DFT results

the F adatom on freestanding monolayer 2H-WSe<sub>2</sub> under 2% biaxial tensile strain was studied in HSE06 (remark: not checked against measurements), where its binding energy of the free neutral atom to the sheet (positive if bound) equals 1.21 eV.